DFT results

CrRu2Rh6 (#12), (001)-plane biaxial strain: +2.4%, cell clamped out of plane / r²SCAN (remark: doubtful) / energy relative to the unstrained structure: 30.73 meV atom⁻¹
Fe2PtAl3 (#123), under uniaxial strain of +2% in the [100] direction / r²SCAN (remark: doubtful: the k-mesh, or the interpolation on it, may be too coarse) / energy relative to the unstrained structure: -0.475 meV atom⁻¹ / uniaxial stress (tension positive): 0.688 GPa
In3PAsSb (#6), under uniaxial strain of -3.6% in the [100] direction / PET-MAD-S 1.6+D3(BJ) (machine-learned potential) / energy relative to the unstrained structure: 7.751 meV atom⁻¹ / uniaxial stress (tension positive): -2.349 GPa
BaRu2Ga5 (#71), (001) in-plane biaxial strain of -0.5% / MACE-MPA-0 (machine-learned potential) / energy relative to the unstrained structure: 0.344 meV atom⁻¹ / average in-plane normal stress (+ tensile, − compressive): -0.535 GPa
FeCo3Ni4 (#71), (100) in-plane biaxial strain of +0.8% / EAM (force field) / energy relative to the unstrained structure: 0.746 meV atom⁻¹ / average in-plane normal stress (+ tensile, − compressive): 1.182 GPa
ScAuIn5 (#123), -3% strain along [001], no Poisson relaxation / PET-OMAD-S (machine-learned potential) / energy relative to the unstrained structure: 5.696 meV atom⁻¹ / uniaxial stress (tension positive): -2.841 GPa
Sn4Si9C (#8), under uniaxial strain of +0.8% in the [001] direction / BEEF-vdW / energy relative to the unstrained structure: 0.593 meV atom⁻¹ / uniaxial stress (tension positive): 1.099 GPa
Ru3Pd3Al5Sn (#35), (001) in-plane biaxial strain of -1% / MACE-MPA-0 (machine-learned potential) / energy relative to the unstrained structure: 2.478 meV atom⁻¹ / average in-plane normal stress (+ tensile, − compressive): -2.708 GPa
titanite-type CaGe2O5 (#15), (100) in-plane biaxial strain of -2.4% / rigid-ion Morse (force field) / energy relative to the unstrained structure: 14.63 meV atom⁻¹ / average in-plane normal stress (+ tensile, − compressive): -8.608 GPa
RhNiAgIn3 (#38), (001)-plane biaxial strain: +2%, cell clamped out of plane / BEEF-vdW (remark: doubtful) / energy relative to the unstrained structure: 8.568 meV atom⁻¹
YWAs3 (#11), (001) in-plane biaxial strain of -0.5% / r²SCAN / energy relative to the unstrained structure: 0.365 meV atom⁻¹ / average in-plane normal stress (+ tensile, − compressive): -0.349 GPa
gamma-TiAl, under uniaxial strain of +2.25% in the [110] direction / EAM (force field) / energy relative to the unstrained structure: 0.856 meV atom⁻¹ / uniaxial stress (tension positive): 0.685 GPa
SC16 GaAs (Pa-3), -1.5% uniaxial strain along [111] / GFN1-xTB (tight binding) / energy relative to the unstrained structure: 1.352 meV atom⁻¹ / uniaxial stress (tension positive): -1.254 GPa
VTi2Si2C5 (P3m1), +3% biaxial strain in the (11-20) plane, other dimensions held / MACE-MPA-0 (machine-learned potential) / energy relative to the unstrained structure: 20.24 meV atom⁻¹ / average in-plane normal stress (+ tensile, − compressive): 8.802 GPa
Mn2Fe9Co (#187), under uniaxial strain of -3% in the [0001] direction / MEAM (force field) / energy relative to the unstrained structure: 6.788 meV atom⁻¹ / uniaxial stress (tension positive): -6.118 GPa
V2IrNi2Si4 (#156), under uniaxial strain of +1% in the [0001] direction / SevenNet-l3i5 (machine-learned potential) / energy relative to the unstrained structure: 0.346 meV atom⁻¹ / uniaxial stress (tension positive): 0.752 GPa
ordered AgTlS1.5Te0.25Se0.25 (#1), under uniaxial strain of +1.2% in the [001] direction / SevenNet-0 (machine-learned potential) / energy relative to the unstrained structure: 0.212 meV atom⁻¹ / uniaxial stress (tension positive): 0.205 GPa
TiSiGe (P2/c), -1.5% biaxial strain in the (010) plane / PET-OMAD-S (machine-learned potential) / energy relative to the unstrained structure: 5.648 meV atom⁻¹ / average in-plane normal stress (+ tensile, − compressive): -4.261 GPa
PbCdSnTe3 (#156), (0001) in-plane biaxial strain of +2.4% / PET-OMat-S (machine-learned potential) / energy relative to the unstrained structure: 5.722 meV atom⁻¹ / average in-plane normal stress (+ tensile, − compressive): 1.184 GPa
SnSb2O6 (C2/c), -1.6% biaxial strain in the (001) plane / MACE-MPA-0 (machine-learned potential) / energy relative to the unstrained structure: 3.836 meV atom⁻¹ / average in-plane normal stress (+ tensile, − compressive): -2.869 GPa
HfCoGe (#62), under uniaxial strain of +1% in the [010] direction / PET-OMAD-S (machine-learned potential) / energy relative to the unstrained structure: 0.558 meV atom⁻¹ / uniaxial stress (tension positive): 1.252 GPa
U4ReOsAl6 (#164), under uniaxial strain of +3% in the [0001] direction / PET-OMat-S (machine-learned potential) / energy relative to the unstrained structure: 8.246 meV atom⁻¹ / uniaxial stress (tension positive): 4.902 GPa
ZrPt2Se6 (#12), (001) in-plane biaxial strain of +1.2% / PET-MAD-S 1.6+D3(BJ) (machine-learned potential) / energy relative to the unstrained structure: 1.458 meV atom⁻¹ / average in-plane normal stress (+ tensile, − compressive): 0.853 GPa
In6S7 (#11), +1.6% strain along [010], no Poisson relaxation / r²SCAN / energy relative to the unstrained structure: 1.638 meV atom⁻¹ / uniaxial stress (tension positive): 1.457 GPa
Mg2NiGaO6 (#146), (0001) in-plane biaxial strain of -1% / MACE-MPA-0 (machine-learned potential) / energy relative to the unstrained structure: 1.601 meV atom⁻¹ / average in-plane normal stress (+ tensile, − compressive): -2.593 GPa
Ti4W5 (#164), (10-10) in-plane biaxial strain of -1% / EAM (force field) / energy relative to the unstrained structure: 4.153 meV atom⁻¹ / average in-plane normal stress (+ tensile, − compressive): -4.038 GPa
AgCuAu3Sn3 (#156), (10-10) in-plane biaxial strain of -3% / PET-OMat-S (machine-learned potential) / energy relative to the unstrained structure: 9.015 meV atom⁻¹ / average in-plane normal stress (+ tensile, − compressive): -2.332 GPa
Ba3FeTa2O9 (#164), (0001) in-plane biaxial strain of -1.5% / CHGNet 0.3.0 (machine-learned potential) / energy relative to the unstrained structure: 4.124 meV atom⁻¹ / average in-plane normal stress (+ tensile, − compressive): -3.137 GPa
antiperovskite Ti3InN, (001)-plane biaxial strain: +2%, cell clamped out of plane / SOGGA / energy relative to the unstrained structure: 11.02 meV atom⁻¹ / average in-plane normal stress (+ tensile, − compressive): 6.237 GPa
ordered Zr0.5Ti0.5O2 (#113), under uniaxial strain of +2% in the [001] direction / rigid-ion Morse (force field) / energy relative to the unstrained structure: 5.759 meV atom⁻¹ / uniaxial stress (tension positive): 7.854 GPa
Y8Pd (#189), (0001) in-plane biaxial strain of -1.6% / MEAM (force field) / energy relative to the unstrained structure: 4.113 meV atom⁻¹ / average in-plane normal stress (+ tensile, − compressive): -1.333 GPa
CaPS3 (#148), under uniaxial strain of +4.5% in the [1-100] direction / rev-vdW-DF2 / energy relative to the unstrained structure: 8.237 meV atom⁻¹ / uniaxial stress (tension positive): 2.480 GPa